Calculated properties

| Crystal | Symmetry | System | Theory | Remark | Calculated minimum direct band gap [eV] |
|---|---|---|---|---|---|
| Pb2SnS2Te | P-3m1 | (10-10) surface, 3.7 Å film | HSE06 hybrid DFT | doubtful: the cell's symmetry or starting geometry may have kept it from a lower structure | 0.673 |